Calculated properties

[DFT-PBEsol] Sn2SiGeO8 (P1) (remark: doubtful: the cell and its end members may not have kept one structure): energy of mixing from SnSiO4 and SnGeO4 in the P21 structure = 48.53 meV/atom